Simulation summary

triclinic V2Te2O7F2 [P-1] by constrained RPA (on PBEsol's bands without spin) -> correlation strength U/W of the frontier d bands from constrained RPA 4.46, partially screened Coulomb interaction U of the frontier d bands (cRPA) 2.5 eV